Simulation summary

Re2N (P63/mmc) by r²SCAN → mass density 18.74 g/cm3, atomisation energy per atom 6.68 eV per atom, total DOS at the Fermi energy 0.33 per eV per atom
(010)-oriented Ca7Ge3O2 surface (Cmmm) by r²SCAN → work function 3.08 eV
Rh8CuK7Rb16Cl48 (Cm) by HSEsol → magnetization M 0.00 μB/atom
Zn16Se15I (Cm) by r²SCANh → calculated band-gap energy 0.00 eV